First-principles data

formula	symmetry	system	theory	remark	result
cubic InP	No. 216	C incorporated on the P sublattice, -1 charge state, 1 × 10²⁰ defects per cm³, excluding phonon scattering by free carriers	PBEsol (partly with r2SCAN force constants) + T-matrix and Boltzmann transport	the same calculation in r2SCAN missed its lab check on dopants that give free carriers; the defect's scattering is probably a little low	lattice thermal conductivity at 300 K (with only the defect's force-constant change) 33.5 W/(m K)
InSb	F-43m	cleavage on the (110) plane, cut between atomic planes 2.32 Å apart, with In and Sb outermost on both sides	r2SCAN	-	rigid separation energy (at a rigid opening of 1.05 Å) 0.805 J/m²; rigid separation energy (at a rigid opening of 1.4 Å) 1.068 J/m²; rigid separation energy (at a rigid opening of 1.9 Å) 1.315 J/m²; rigid separation energy (at a rigid opening of 2.6 Å) 1.501 J/m²; rigid separation energy (at a rigid opening of 3.6 Å) 1.556 J/m²; rigid separation energy (rigidly separated, far apart) 1.571 J/m²
pristine RuAl (110) facet	-	surface Ru atom (bonded to 6 Al and 4 Ru, and to 2 C and Ru of the adsorbate; 0.2 Å above the adsorbate-free surface's top heavy atom) beside reacted Ru(EtCp)2 (split into C14H17Ru (on Al and Ru) and H (on Ru)), coverage 1.00 × 10¹⁴ cm⁻²	RPBE ΔSCF on r2SCAN+rVV10 geometries	its lab check passed, but had no case like this; its calibration, in a metal, may not carry over; other products may be lower	core-level Ru 3d5/2 binding energy (from the Fermi level, calibrated to one measured line) 279.17 eV
vacuum-separated ZrO2 (101) slab containing 10 cation planes and constructed from the non-centrosymmetric orthorhombic structure (space group Pca2_1)	-	bulk P ∥ c, clean slab, +/− faces set by P as cut	one-shot HSE06 on r2SCAN+rVV10 orbitals and geometries	not checked against measurements; the film left that phase as it relaxed, and what it became depends on the search	excess energy per surface area (mean of both faces, relative to the crystal) 1.555 J/m²; energy relative to the bulk monoclinic (P21/c) phase 422.2 meV per cation
Sn(OH)3 + F⁺ + 2e⁻ channel in the electron ionization of gas-phase SnF(OH)3	-	-	CCSD(T)//ωB97X-D3(BJ)	not checked against measurements	thermochemical threshold energy at 0 K 22.26 eV
dehydrated amorphous SiO2 surface exposing strained silicon atoms and bearing 1.4 free OH groups per square nanometer	-	O atom (bonded to Ru, and to Si of the surface) of intact adsorbed RuO4, coverage 0.69 × 10¹⁴ cm⁻²	HSE06 ΔSCF on r2SCAN+rVV10 geometries	not checked against measurements; one small patch, and a learned potential made the glass; the surface is metastable, as it has a lower form; less sure, as electrons probably drifted into a level that the hole pulls down	core-level O 1s binding-energy shift (relative to O bonded to Ru in gaseous RuO4) -0.72 eV
H2 on CH2CHCH2-precovered Ir(111) (2.9 CH2CHCH2/nm²)	-	1.03 nm² surface supercell	rev-vdW-DF2	-	net Bader charge on the adsorbate -0.01 e; work function change on adsorption -0.02 eV; highest harmonic wavenumber of the adsorbate 4218 cm-1
C11b WSi2 with B substituted on Si sites at the (103)[010] symmetric tilt grain boundary	-	1.00 nm² per solute atom	RPBE	not checked against measurements	Rice-Wang change in the work of separation per solute atom (negative if embrittling) (solute at its most stable site on either fracture surface) -0.27 eV
amorphous In-Zn oxide (In:Zn = 1:1)	-	In atom (bonded to 5 O; to 6 O without the defect; 2.47 Å from the defect) at an O vacancy (charge +2; the missing O was bonded to 2 In and 2 Zn; nearest metals Zn at 2.3 Å, In at 2.5 Å, In at 2.7 Å, Zn at 3.1 Å and Zn at 3.2 Å)	HSE06 on r2SCAN geometries	such values missed their lab check, which had only other elements; a learned potential made the glass	quadrupole coupling C_Q of ¹¹⁵In -238 MHz
4H-CSi	No. 186	P–vacancy complex (P_C–v_C), lowest-energy configuration for each charge state	HSE06	not checked against measurements	relaxation volume (charge +1, Fermi level at the valence band top) 8.9 Å³; relaxation volume (charge +1, Fermi level at the conduction band bottom) 9.3 Å³; slope of the formation energy with tensile biaxial strain in the (001) plane (charge +1, Fermi level at the valence band top) -232 meV/%; slope of the formation energy with tensile strain under uniaxial stress along [100] (charge +1, Fermi level at the valence band top, minimum over orientations) -146 meV/%; slope of the formation energy with tensile strain under uniaxial stress along [100] (charge +1, Fermi level at the valence band top, maximum over orientations) 16 meV/%
tetragonal F2Mg	-	Zr incorporated on the Mg sublattice	G₀W₀@r2SCAN + r2SCAN relaxation energies	less sure for a partly filled d or f shell; an unsure finite-size correction; the host's gap may be too narrow; not converged with the cell's size; not checked against measurements	transition level above valence band (+2/+1) 6.89 eV
Ni_5 cluster on hydroxylated α-Al2O3(0001) with 15.3 bridging OH groups per nm²	-	lowest-energy structure found, unreacted with the surface	rev-vdW-DF2	the same calculation in r2SCAN+rVV10 missed its lab check; may include a change of the surface itself; a much lower form may have been missed; a cluster changed between flat and heaped in this method; the flat form isn't level	binding energy per atom against isolated adatoms (positive if bound) 1.46 eV; energy to detach one atom as an isolated adatom 1.87 eV; energy per atom relative to the bulk metal 2.10 eV; energy to split into adsorbed clusters of 3 and 2 atoms 2.48 eV
amorphous InGaZnO_x (In/Ga/Zn molar ratio 4/1/1)	-	hydroxyl's O at an O vacancy holding two H (charge +2)	LAK on r2SCAN geometries	such values missed their lab check; a learned potential made the glass; some sites include a lasting rearrangement of the glass	size of the quadrupole coupling C_Q of ¹⁷O (mean over 4 sites) 5.28 MHz; size of the quadrupole coupling C_Q of ¹⁷O (lowest of 4 sites) 3.67 MHz; size of the quadrupole coupling C_Q of ¹⁷O (highest of 4 sites) 6.43 MHz; scatter (1σ) of the size of the quadrupole coupling C_Q of ¹⁷O (over 4 sites) 1.16 MHz
low-density amorphous InGaZnO4 (5.53 g/cm³)	-	O atom (bonded to 3 In and 1 Ga; 3.61 Å from the defect) at an O vacancy holding one H (charge -1; as H on metal; the missing O was bonded to 4 In; nearest metals In at 1.9 Å, In at 2.0 Å, In at 2.5 Å, In at 2.7 Å and Ga at 3.6 Å)	r2SCAN	such values missed their lab check; a learned potential made the glass; metals trap two of the electrons, and in HSE06 such forms are almost never as stable as charge +1; includes a lasting rearrangement of the glass	quadrupole coupling C_Q of ¹⁷O 2.96 MHz; field-gradient asymmetry η 0.26
anatase O2Ti	No. 141	Cu incorporated on the Ti sublattice, charge +1, spin 2, about Cs symmetry, nucleus: O with 3 Ti at 1.90 to 2.04 Å, 3.87 Å from the atom with the most spin, mean of 2 alike	DD-PBE0 on HSE06 geometries	a lower, rearranged state exists	isotropic ¹⁷O hyperfine coupling a -2.75 MHz; axial ¹⁷O hyperfine coupling b (A∥ = a + 2b) -2.31 MHz; quadrupole coupling eQVzz/h of ¹⁷O 1.36 MHz; net spin on the atom (in its Voronoi cell) 0.060 electrons
one In atom replacing one Si atom 2.7 Å under the Si-terminated (011) face of IrSi	-	shortest axis b, longest axis c	RPBE on rescaled rev-vdW-DF2 geometries	the same calculation in rev-vdW-DF2 missed its lab check on pure metals	substitution energy (In taken from gaseous InH3 minus 3/2 H2, Si returned to solid Si) 0.25 eV
the second transition state in the aqueous cleavage of the Al-Sb bond of Al(OH)2(H2O)-SbH2 (a cluster model of AlSb) by HBr	-	3 further explicit waters, etchant at 1 mol/L, its parts already together, a path on which the metal first binds the new group; at this point: Al-Sb breaks	ωB97M-V/SMD//B3LYP-D4	-	Al-Sb Wiberg bond order (bond to the leaving group) 0.23; intrinsic atomic orbital charge on the central Al 1.29 e; intrinsic atomic orbital charge on the leaving Sb -0.49 e
one Ti atom replacing one Sc atom 4.8 Å under the Sc-terminated (010) face of ScSi	-	axes c < a < b	r2SCAN+rVV10 on rescaled rev-vdW-DF2 geometries	the same calculation in rev-vdW-DF2 missed its lab check on pure metals	substitution energy (Ti taken from solid Ti, Sc returned to solid Sc) 0.51 eV
an extra In atom in fluorosilicate glass (SiOF) with 7% F	-	mean over cells' lowest sites	DD-PBE0 on r2SCAN geometries	not checked against measurements; the glass is a bond-switching model	transition level above valence band (+3/+2) 2.50 eV; transition level above valence band (+2/+1) 2.55 eV; transition level above valence band (+1/0) 8.03 eV
hydrogenated amorphous silicon carbonitride (SiCN:H) with 21% H (modelled as Si46N32C26H28)	-	one NO molecule, at one cell's bottleneck, in a ring of 11 Si, 7 C and 4 N atoms, centred 1.89 Å from the nearest atom of the undisturbed glass, closest contact O to H 2.05 Å	PBE0-D3(BJ) on r2SCAN+rVV10 geometries	not checked against measurements; the glass is a bond-switching model; the search can miss sites where the gas takes an electron or reacts; for the intact gas, which may also react with the glass	barrier to permeation (highest point of the easiest path through the glass, relative to the free gas) 0.40 eV; barrier to diffusion (highest point of the easiest path through the glass, relative to the lowest site) 0.65 eV
Si(111) with a single fluorine atom chemisorbed on each first-layer silicon atom	-	etch step (*Si)3SiF + H2O(g) → (*Si)2SiF(OH) + *SiH (H2O breaking the Si-Si back bond), 1.15 nm² supercell	HSE06-D3(BJ)//r2SCAN+rVV10 with a ωB97M-V cluster correction	r2SCAN+rVV10 missed its lab check on barriers	activation barrier (from the adsorbed state) 1.59 eV; transition-state energy (relative to the separated reactants) 1.36 eV; reverse barrier 1.71 eV; overall barrier (largest rise from any state to a later one) 1.59 eV
gas-phase electron-impact dissociative ionization Y(NH2) + e⁻ → NH2⁺ + Y + 2e⁻	-	-	PBE0-D3(BJ)//ωB97X-D3(BJ)	not checked against measurements; an atom's spin-orbit lowering may be too small	thermochemical threshold energy at 0 K 15.24 eV
LaPt	No. 63	crystal structure from r2SCAN, cell edges a, c, b in order of increasing length	r2SCAN	-	ballistic conductance per area (across the (111) plane) 0.726 ×10¹⁵ S/m²
clean Si0.5Ge0.5(100) with the p(2×2) buckled-dimer reconstruction	-	recoil ejection of Ge from the surface, kick 25° from the outward normal at a random open azimuth to the Ge atom, which has 2 Ge-Ge and 1 Ge-Si bonds to the surface and is outermost, 1.22 nm² cell at 0 K	r2SCAN molecular dynamics	not checked against measurements	outward kinetic energy left to the Ge once it has escaped (estimated after a recoil of 6.7 eV) 0.01 eV; outward kinetic energy left to the Ge once it has escaped (estimated after a recoil of 7.068 eV) 0.40 eV; outward kinetic energy left to the Ge once it has escaped (estimated after a recoil of 8.787 eV) 1.95 eV
Ta	No. 229	(3 3 -2)-oriented surface, unreconstructed (110) vicinal	r2SCAN+rVV10 on rescaled PBEsol geometries	not checked against measurements	surface energy 3.15 J/m2
a-InGaO (In:Ga = 3:1)	-	O atom (bonded to 2 In and 2 Ga at 1.92 to 2.61 Å), defect-free, melt-quenched sample 4	r2SCAN with semicore states	such values missed their lab check; a learned potential made the glass	quadrupole coupling C_Q of ¹⁷O -2.12 MHz
bare W(110)	-	reaction MoF6 → MoF5* + F* at a full inhibitor layer of aniline (bound by aniline → C6H6N* + ½ H2; 2.0 per nm²), less one molecule per cell,, 1.48 nm² cell, gas at 10 Pa	transition-state theory on rev-vdW-DF2//r2SCAN+rVV10	not checked against measurements; from a constrained structure, not a true saddle; other bonds change too; with estimated vibrations	log10 of the net rate per site in s⁻¹, ignoring competing reactions (250 °C) 4.2; log10 of the net rate per site in s⁻¹, ignoring competing reactions (400 °C) 4.1; log10 of the net rate per site in s⁻¹, ignoring competing reactions (550 °C) 4.1
second intermediate in the aqueous cleavage of the Si-N bond of Si(SiH3)(NH2)2-NHSiH3 (a cluster model of silicon-rich nitride) by water (helped by H3PO4)	-	3 further explicit waters, etchant at 1 mol/L, associative path; at this point: adduct	ωB97M-V/SMD//B3LYP-D4	-	Si-N Wiberg bond order (bond to the leaving group) 0.79; intrinsic atomic orbital charge on the central Si 1.39 e; intrinsic atomic orbital charge on the leaving N -1.19 e; Si-O Wiberg bond order (new bond) 0.75
NH(a) → H(a) + N(a) dissociation step on the Co(0001) facet	-	-	optB88-vdW//rev-vdW-DF2	the same calculation in rev-vdW-DF2 missed its lab check	activation barrier from the adsorbed reactant 1.23 eV
Mo substituting for Si at the (011) twin boundary in C54 TiSi2	-	3.53 solute atoms per nm², with a the shortest axis and c the longest	PBEsol + Landauer transport	the same calculation in r2SCAN missed its lab check on pure metals' clean boundaries; may not be converged	specific resistance added to the clean boundary's 0.885 fΩ m²; specific resistance 1.67 fΩ m²; mean electron reflection probability 50.5 %; Landauer conductance per area 0.3025 ×10¹⁵ S/m²
polar orthorhombic (Pca21) Hf0.5Zr0.5O2 with Y on 6.25% of the cation sites, Ce on 3.12% of the cation sites and compensating vacancies on 1.56% of the O sites	-	stress-free, one quasi-random Zr15Hf14Y2CeO63 cell, uniform polarization reversal through the tetragonal structure	LDA	not checked against measurements	switching barrier 39.7 meV per formula unit; energy of the reversed state relative to the start, with the dopants left in place 24.7 meV per formula unit; spontaneous polarization (half the charge switched along c) 48.7 μC/cm²
rutile TiO2 supercell (8 formula units) with 2 Sc and 2 Ta substituting for Ti atoms	-	lowest arrangement found, stress-free, space group Ima2	PBEsol	not checked against measurements	lowest zone-center optical phonon (24-atom cell, no LO-TO splitting) 36 cm-1; highest zone-center optical phonon (24-atom cell, no LO-TO splitting) 833 cm-1